Computed values

ordered Zr0.5Ti0.5O2 (space group Cmm2, no. 35) by r2SCAN → electronic permittivity by r2SCAN 5.30
Tl2I3Br (space group C2/m) by r2SCAN → electronic permittivity by r2SCAN 6.58